* W2C(010) deposited on SrCaSi(001): r2SCAN+rVV10 (remark: this method failed a lab check: work of separation) separation work 2.40 J m⁻²
* RuTi on amorphous ZrO2: r2SCAN with HSE06 band edges (remark: a learned potential made the glass; doubtful) Schottky barrier Φ_p 4.02 eV
* In(101) deposited on Pd13Te3(111): r2SCAN+rVV10 separation work 2.97 J m⁻², minimum atom–atom distance between film and substrate 2.64 Å, work function difference (In minus Pd13Te3) -0.759 eV
* W3Mn/amorphous Al2O3 interface: r2SCAN with HSE06 band edges (remark: a learned potential made the glass; doubtful) Schottky barrier Φ_p 4.33 eV